Calculated properties

Formula & Symmetry & Case & Functional & Remark & Result \\
\hline
YbAgO2 & R-3m & neutral Yb vacancy, 28-atom cell, from the pure elements & HSE06 & doubtful: it includes the strain energy of another functional's geometry & energy of formation 10.9 eV \\
ordered In₀.₂Ga₀.₂Al₀.₆As & Cm & neutral vacant As site (Va_As) (site 2 of 5), supercell of 30 atoms & HSE06 & - & calculated energy of the lowest unoccupied state relative to the highest occupied state 0.000 eV \\
Ca₂Ag & I4/mmm & - & HSE06 & - & calculated energy band gap 0.0 eV \\
Co₅Ga₄Ge & P4/mmm & (110)-oriented surface, d_slab = 8.0 Å & PBEsol & - & magnetic moment per atom 0.0 Bohr magnetons per atom \\